{"formula": "HfO2(-111) (monoclinic, hydroxylated, 2.3 terminal OH + 2.3 bridging OH + 2.3 H2O per nm²)", "case": "surface Hf atom (bonded to 6 O; 2.3 Å below the adsorbate-free surface's top heavy atom) beside intact adsorbed Hf(NEtMe)4, adsorbed at a surface density of 0.76 × 10¹⁴ per cm²", "xc": "PBEsol ΔSCF on r2SCAN+rVV10 geometries", "remark": "its lab check passed, but had no case like this; at best metastable, as a reacted form is lower; a bond of the surface opens; less sure for a transition metal in a compound", "core-level Hf 4f7/2 binding-energy shift (relative to the substrate's own line) [eV]": 0.03}